First-principles data

ordered Si₁.₅Ge₀.₅C (C222); r2SCAN; formation energy per atom 0.21 eV atom⁻¹